Computed values

## hydroxylated wurtzite ZnO(0001), with 5.6 bridging OH per nm², surface Zn atom (bonded to 3 O, and to N of the adsorbate; 1.3 Å below the adsorbate-free surface's top heavy atom; one of 3 alike) beside the adsorbed product of the step OH* + N2H4 → NHNH2* + H2O, coverage 0.92 per nm²
PBEsol ΔSCF on r²SCAN+rVV10 geometries results
remark: the slab has an unscreened polarization field; the slab's own field lowers the top's lines by roughly 0.2 eV against the substrate's; the product may have lower forms
core-level Zn 2p3/2 binding-energy shift (relative to the substrate's own line): 0.15 eV